Calculated properties

crystal, symmetry, case, functional, electron effective mass [electron masses]
FeGa3, P42/mnm, +2.4% biaxial strain in the (001) plane, LAK, 1.08